DFT results

## tetragonal Cs2V5O13 (space group I4mm, tetragonal)
r2SCAN+U and HSE06 results
static k value: 6.5